crystal; space group; case; theory; remark; result; expt.
Al4Pt2Mo; #166; -; HSE; -; energy of formation -0.80 eV per atom; -
Sn2Ag3Ni6Pd; #164; -; vdW-DF; -; calculated band gap 0.00 eV; -
Al2CoFe; #123; -; GGA-PBEsol; -; volume 11.4 Å³ per atom; -
RuW3Ta4; #69; -; r²SCAN; -; calculated band gap 0.00 eV; -
BaSrMgGa2Sb4; Cm; on the lattice of BaSrMgGa2As4; GGA-PBEsol; -; density of states within about 0.2 eV of the Fermi level 0.330 states/eV per atom; -
SnSi4; #44; -; GGA-PBEsol; -; volume 22.5 Å³ per atom; -
ReRb3O4; #44; -; HSE; -; "onset of strong absorption (10 per μm) 4.165 eV; reflectance at 589 nm 9.353 %; refractive index at 589 nm 1.881; extinction coefficient at 589 nm 0.000; refractive index at 193 nm 2.255; extinction coefficient at 193 nm 0.352"; -
WAs; I41md; -; HSE; -; volume 16.0 Å³ per atom; -
MgSnPAs; I212121; -; PET-OMat-S (machine-learned potential); -; bulk modulus 49 GPa; -
BiCaSe2Br; #12; -; HSE; -; calculated band gap 2.28 eV; -
MnGeSe4; #12; alternating spin-up and spin-down (110) planes; HSE; -; largest spin moment on one atom 3.631 μB; -
NbS2; #205; -; r2SCAN+D3(BJ); -; "density 4.692 g/cm³; mean distance to the nearest neighbour 2.482 Å; lattice constant a 6.058 Å; shortest distance from Nb to another atom 2.482 Å"; NbS2 (phase not stated): density = 4.4 g/cm³
NiAlPt; #156; -; N12; -; density of states within about 0.2 eV of the Fermi level 0.712 states/eV per atom; -
IrSc3O6; #148; -; r²SCAN; doubtful; mean electron mass 2.52 electron masses; -
CaAuO2; Cmmm; -; SevenNet-0 (machine-learned potential); -; energy of formation -1.52 eV per atom; -
Ga2Ru8TaZr5; #10; -; TASK; -; density of states within about 0.4 eV of the Fermi level 0.259 states/eV per atom; -
Y6WS12; R-3; -2.4% biaxial strain in the (0001) plane, other dimensions held; GLLB-SC; -; mean electron mass 0.81 electron masses; -
ZnHg2Pb2Se5; #119; -; r²SCAN; -; energy of formation -0.38 eV per atom; -
Mn4FePtCo4; P4mm; -; GGA-PBEsol; -; lowest optical phonon at the zone centre (negative if imaginary) 76.12 cm⁻¹; -
Bi2ZnCaBa; #36; -; MACE-MPA-0 (machine-learned potential); -; lowest optical phonon at the zone centre (negative if imaginary) 39.16 cm⁻¹; -
SnMgS2; #129; cell parameters taken from MgSnSe2; N12-SX; -; "calculated smallest direct gap 1.853 eV; median energy of the optical transitions 4.297 eV"; -
Co2RhAl4; R-3m; -; r²SCAN; -; energy of formation -0.57 eV per atom; -
PbSn3O8; #6; ε_biax = -1% in the (001) plane; DFT-LDA; -; "onset of strong absorption (10 per μm) 2.363 eV; reflectance at 589 nm 19.40 %; refractive index at 589 nm 2.510; extinction coefficient at 589 nm 0.368; refractive index at 193 nm 2.212; extinction coefficient at 193 nm 0.564"; -
Cu8Co; I4/mmm; -; GGA-PBEsol; -; volume 11.3 Å³ per atom; -